Simulation summary

Within HSE06 on r2SCAN geometries, a Ga atom (bonded to 4 O at 1.80 to 1.85 Å) (the higher in coupling of 2 such) in amorphous In-Ga-Zn oxide (In:Ga:Zn = 1:2:1) (defect-free, quenched sample 3) (remark: such values missed their lab check; a learned potential made the glass) is found to have a ⁷¹Ga C_Q of -10.4 MHz. Within RPBE on rescaled r2SCAN geometries, a free-standing 0.47 nm diameter [111] nanowire of Mo in Im-3m (3 atoms per repeat) (remark: this method missed its lab check on elements' work functions; the relaxation wasn't fully converged) is found to have a workfunction ϕ of 3.91 eV. Within r2SCAN+rVV10, the reaction Si-O + H2O → Si-OH + H-O of one molecule with one Si-O bond in a-Zn₂SiO₄ (typical-bond average, N = 3) (remark: barely checked against measurements; a learned potential made the glass; probably about 0.2 eV too low, to judge by coupled cluster on molecules; the search is unsure in glasses with a metal; at some sites the attacked bond doesn't fully break; includes the molecule's move from another atom, where it may react more easily) is found to have a ΔE‡ relative to the molecule's lowest minimum beside the bond of 1.43 eV. Within r2SCAN+rVV10, a surface Ru atom (bonded to O and 9 Ru, and to 2 O of the adsorbate; 1.0 Å below the adsorbate-free surface's top heavy atom) beside reacted RuO4 (split into O2Ru (on Ru) and 2 × O (on Ru)) on Ru(0001) with one hcp-bound O atom per four top-layer Ru atoms (2×2 periodicity) (coverage 0.99 × 10¹⁴ cm⁻²) (remark: other products may be lower) is found to have an internuclear distance of the ruthenium-oxygen bond of 2.03 Å, a minimum Ru–Ru bond length of 2.68 Å, a longest Ru–Ru bond length of 2.79 Å and a d(Ru–O_ads) of 2.04 Å. the gas-phase dissociative electron attachment e⁻ + SiMe(OSiH3) → Si(OSiH3) + CH3⁻ was studied in B2GP-PLYP-D3(BJ)//ωB97X-D3(BJ) (remark: not checked against measurements), where its thermochemical threshold at 0 K equals 3.12 eV. the gas-phase reaction Pb(OtBu)2 → Pb(OtBu) + OtBu was studied in a collision-limit estimate on ωB97M-V//PBE0-D3(BJ) (remark: not checked against measurements), where its log10 of an upper bound on the high-pressure rate constant in s⁻¹ at 200 °C equals -10.4, its log10 of an upper bound on the high-pressure rate constant in s⁻¹ at 300 °C equals -5.1 and its log10 of an upper bound on the high-pressure rate constant in s⁻¹ at 400 °C equals -1.3. Within ωB97M-V//r2SCAN+rVV10, the ligand transfer F* + SOCl2 → Cl* + SOFCl, which hands Cl to a top Si atom (originally bonded to 3 O and 1 F) on SiO₂(101) (α-cristobalite) with 4.9 F nm⁻² (1.63 nm² supercell) (remark: not checked against measurements) is found to have a reactant adsorption energy before reaction (negative means binding) of -0.36 eV, a net reaction energy including product desorption, relative to the separated reactants of 0.34 eV, an E(adsorbed products) − E(separated reactants) of 0.15 eV and an energy change on desorption of the gaseous product of 0.19 eV. Ta(NtBu)(NEt2)3 adsorbed on bare TiN(100) (intact molecule, surface coverage 0.56 nm^-2) was studied in vdW-DF2, where its shortest N(adsorbate)-Ti(surface) bond length equals 2.51 Å. Within r2SCAN, oxygen vacancy in amorphous InGaZnO₄ (cooling rate 3 K/ps) (independent structural model 2 with 168 atoms) (remark: a learned potential made the glass; not checked against measurements; the RPA puts such levels lower in energy) is found to have a depth of the thermodynamic transition level ε(+2/0) below the CBM, using the most stable site for each charge of -0.42 eV. Within transition-state theory with Eckart tunneling on ωB97M-V//ωB97X-D3(BJ), the oxidative addition reaction Rh(acac)(CO) + CH₃OH → RhH(CH₃O)(acac)(CO) in the gas phase (acac: acetylacetonate) (remark: this method missed its lab check on rates; may be far slower at low pressure) is found to have a high-pressure-limit log₁₀(reaction efficiency per collision) at 100 °C of -7.8, a high-pressure-limit log₁₀(reaction efficiency per collision) at 200 °C of -7.4, a high-pressure-limit log₁₀(reaction efficiency per collision) at 300 °C of -7.0 and a high-pressure-limit log₁₀(reaction efficiency per collision) at 400 °C of -6.8. Within r2SCAN ΔSCF on r2SCAN+rVV10 geometries, a surface N atom (bonded to 2 H and Si, and to Si of the adsorbate; 0.8 Å below the adsorbate-free surface's top heavy atom) beside intact adsorbed SiHCl3 on amorphous Si₃N₄ (NH₂: 4.3 nm⁻², NH: 4.3 nm⁻²) (coverage 0.86 × 10¹⁴ cm⁻²) (remark: its lab check passed, but had no case like this; one small patch, and a learned potential made the glass; the surface is metastable, as it has a lower form) is found to have a N 1s BE (vs. E_vac of the adsorbate-free surface, one-point calibration to experiment) of 403.52 eV, a ΔBE(N 1s) vs. the substrate peak of 2.50 eV, a N 1s BE shift from the substrate line (initial-state part only) of 1.99 eV and a screening component of the substrate-referenced nitrogen 1s binding-energy shift of 0.51 eV. β-Ga₂O₃ (space group C2/m) doped with 1.6×10²¹ cm⁻³ Mo (4.17% substitution on the Ga sublattice) (periodically repeated neutral dopants, site with 6 O neighbors, r2SCAN lattice constants of the pristine host, no SOC) was studied in TASK on r2SCAN geometries (remark: not checked against measurements), where its mean energy of the minority-spin Mo d level in the conduction band (above the valence band edge) equals 6.47 eV, its bottom of the minority-spin Mo d level in the conduction band (above the valence band edge) equals 6.18 eV, its top of the minority-spin Mo d level in the conduction band (above the valence band edge) equals 6.79 eV, its occupied fraction of the Mo d-derived minority-spin level inside the conduction band equals 0.0 % and its share on Mo of the minority-spin Mo d level in the conduction band equals 71 %. Within r2SCAN, an O atom (neighbours Ga at 1.88 Å (which has 5 O), Zn at 2.02 Å (5 O), In at 2.21 Å (6 O), In at 2.38 Å (4 O); 3.44 Å from the defect) at an O vacancy (charge 0; the missing O was bonded to 1 In, 1 Ga and 2 Zn; nearest metals Zn at 1.7 Å, In at 1.7 Å, Ga at 2.0 Å, Zn at 2.4 Å and Zn at 3.5 Å) in a-InGaZnO (In:Ga:Zn = 2:1:3) (remark: such values missed their lab check; a learned potential made the glass; it may ionize in a larger cell; includes a lasting rearrangement of the glass) is found to have a ¹⁷O quadrupole coupling C_Q (eQV_zz/h) of -3.27 MHz and an EFG asymmetry parameter η of 0.54. The reaction W(CO)6 → W(CO)5* + CO on a-Al₂O₃ with a surface OH coverage of 7.2 per nm² (surface cell area 1.11 nm²) was studied in HSE06-D3(BJ)//r2SCAN+rVV10 (remark: r2SCAN+rVV10 missed its lab check on barriers; includes a surface proton's move; one patch of a glass that a learned potential made; other bonds change too; the slab has a lower form), where its energy barrier with respect to the adsorbed state equals 1.38 eV. Ag on Hf's site in amorphous Hf41Si11N48 (mean over sites) was studied in RPBE on r2SCAN geometries (remark: not checked against measurements; a learned potential made the glass), where its substitutional energy with respect to bulk silver and bulk hafnium equals 3.27 eV. the gas-phase dissociative ionization e⁻ + MoCpCl(CO)3 → MoCpCl(CO)2⁺ + CO + 2 e⁻ was studied in B2GP-PLYP-D3(BJ)//ωB97X-D3(BJ) (remark: not checked against measurements), where its thermochemical threshold at 0 K equals 8.54 eV. Within r2SCAN, an O atom (bonded to 3 In; 1.78 Å from the defect) at interstitial H (charge +1; as a hydroxyl; nearest metals In at 2.5 Å, In at 2.6 Å, In at 2.8 Å, In at 2.9 Å and In at 2.9 Å) in amorphous In-Ga oxide (In:Ga = 3:1) (remark: such values missed their lab check; a learned potential made the glass) is found to have a ¹⁷O quadrupole coupling C_Q (eQV_zz/h) of 3.40 MHz and an EFG asymmetry parameter η of 0.28. The initial uptake of tricarbonyl(trimethylenemethane)ruthenium after the inhibitor aniline (100 Pa; a full layer wherever it stays) on clean Pt(111) surface versus an a-SiO₂ surface with 4.1 OH groups per nm² (p_precursor = 10 Pa) was studied in transition-state theory on optB88-vdW//r2SCAN+rVV10 (no better than guessing on published processes) (remark: r2SCAN+rVV10 missed its lab check on sticking probabilities; first steps on ideal surfaces, not a film's selectivity; one patch of a glass that a learned potential made; the limits are for a further step that takes 1 s or no time; the reference surface relaxed to a lower form; the slab has a lower form; this approach missed its lab check on selectivity), where its lower limit of log10 of the uptake-rate ratio Pt(111)/SiO₂ at 250 °C equals 4.7, its lower limit of log10 of the uptake-rate ratio Pt(111)/SiO₂ at 350 °C equals 4.8, its upper end of the range of log10(rate on Pt(111) / rate on SiO₂) for uptake at 250 °C equals 6.9 and its upper end of the range of log10(rate on Pt(111) / rate on SiO₂) for uptake at 350 °C equals 8.7. Within PBEsol, the band of the rock of CH3 bonded to Si (mixed with the rock of NH2 bonded to Al; the 2nd highest in wavenumber of 3 such; 2 modes per cell) at the reacting site after the step N-H* + SiMe3(NMe2) → N-SiMe3* + HNMe2 on AlN(10-10) with all Al on-top sites singly occupied by NH₂ and all N on-top sites by H (0.9 nm² surface cell) (remark: not checked against measurements; the product may have lower forms; rough, from few k-points) is found to have a total in-plane IR intensity per cell (both components added) of 170 km/mol. Within scalar-relativistic r2SCAN, an isolated system of one neutral carbon atom and one neutral tellurium atom (for the lowest-energy unrestricted determinant found) is found to have a mean-square total spin ⟨S²⟩ at a distance of 1.6 Å of 0.00 and a mean-square total spin ⟨S²⟩ at a distance of 1.8 Å of 0.00. Within harmonic transition-state theory on optB88-vdW//rev-vdW-DF2, CH₂C(C)CH₂(ads) → CH₂C(C)CH(ads) + H(ads) on Al-terminated RuAl(100) (remark: the same calculation in rev-vdW-DF2 missed its lab check on barriers) is found to have a log10 of the rate constant of the forward reaction in s⁻¹ at 200 °C of -5.7, a log10 of the rate constant of the forward reaction in s⁻¹ at 300 °C of -2.4, a log10 of the rate constant of the forward reaction in s⁻¹ at 400 °C of -0.1 and a log10 of the reverse rate constant in s⁻¹ at 300 °C, per site at unit coverages of 9.1. Within rev-vdW-DF2, an ordered monolayer of the alcohol C10H5F17O (R-OH → RO* + H*, R = 1H,1H,2H,2H-perfluorodecyl, H* on a surface anion) on unmodified Cu₂O (111) surface (1.61 molecules per square nanometre, with 1 in the computational cell) (remark: this kind of calculation missed its lab check; a non-stoichiometric surface may be more stable; protons moved, so the layer isn't quite the equation's product; includes a rearrangement of the surface; the reference surface relaxed to a lower form) is found to have a d_SAM (top uncoated-surface atom to top adsorbate atom, excl. H) of 7.1 Å. Within LAK, ThCr2Si2-type ScCo₂Si₂ (structure optimized with r2SCAN) is found to have an average Fermi velocity of 5.45 ×10⁵ m/s. ZnO (P63mc) with Ge on 6.25% of the Zn sites (2.6×10²¹ cm⁻³) (periodic array of neutral dopants, at the undoped r2SCAN lattice, site symmetry 3m) was studied in r2SCAN (remark: not checked against measurements), where its average Ge nearest-neighbor distance equals 2.135 Å, its shortest Ge nearest-neighbor distance equals 1.978 Å, its longest bond length around Ge equals 2.607 Å, its Ge off-center displacement equals 0.11 Å and its average distance from the original host atom to its nearest neighbors before substitution equals 1.973 Å.